Computed values

Zn₂AgHf (No. 225)
functional: N12
density of states within about 0.2 eV of the Fermi level: 0.476 states/eV per atom
mean Fermi velocity: 5.133 10⁵ m/s
shear modulus (Hill average): 41.85 GPa
Young's modulus (Hill average): 111.6 GPa
elastic constant C11: 148.3 GPa
elastic constant C12: 93.76 GPa

GaNiMg₂O₆ (No. 146), (0001)-plane biaxial strain: +1%, cell clamped out of plane
functional: GGA-PBEsol
density of states within about 0.2 eV of the Fermi level: 0.588 states/eV per atom
spin polarisation near the Fermi level: -68.97 %
largest spin moment on one atom: 0.227 μB
energy relative to the unstrained cell: 2.281 meV/atom
mean in-plane stress, positive in tension: 4.223 GPa